the gas-phase reaction AlMe2(NH2) → AlMe(NH2) + Me; CCSD(T)//PBE0-D3(BJ) (remark: not checked against measurements); bond dissociation enthalpy at 298 K 348.5 kJ mol⁻¹
gas-phase reaction TaEt → Ta + Et; ωB97M(2)//PBE0-D3(BJ) (remark: spin-orbit coupling is treated only roughly); bond dissociation enthalpy at 298 K 199.2 kJ mol⁻¹
gas-phase reaction AlMeF2 → AlMeF + F; ωB97M-V//PBE0-D3(BJ) (remark: not checked against measurements); bond dissociation enthalpy at 298 K 662.8 kJ mol⁻¹; reaction Gibbs free energy at 298 K and 1 bar 619 kJ mol⁻¹; reaction Gibbs free energy at 500 K and 1 bar 589 kJ mol⁻¹; reaction Gibbs free energy at 700 K and 1 bar 559 kJ mol⁻¹
gas-phase reaction Cu(thd) → Cu + thd, thd: 2,2,6,6-tetramethyl-3,5-heptanedionato; ωB97M(2)//PBE0-D3(BJ) (remark: not checked against measurements); bond dissociation enthalpy at 298 K 358.3 kJ mol⁻¹
gas-phase reaction TaCl4Br → TaCl4 + Br; CCSD(T)//PBE0-D3(BJ); bond dissociation enthalpy at 298 K 283.6 kJ mol⁻¹
the gas-phase reaction TaF4(NiPr2) → TaF4 + NiPr2; r2SCAN-D4//PBE0-D3(BJ) (remark: not checked against measurements); bond dissociation enthalpy at 298 K 342.2 kJ mol⁻¹
gas-phase reaction Ti(NMe2)4(SMe2) → Ti(NMe2)4 + Me2S; ωB97M(2)//PBE0-D3(BJ) (remark: not checked against measurements; a ligand is only loosely held); bond dissociation enthalpy at 298 K 17.4 kJ mol⁻¹
gas-phase reaction Mo(CO)5(NCMe) → Mo(CO)5 + MeCN, NCMe: acetonitrile; CCSD(T)//PBE0-D3(BJ); bond dissociation enthalpy at 298 K 125.9 kJ mol⁻¹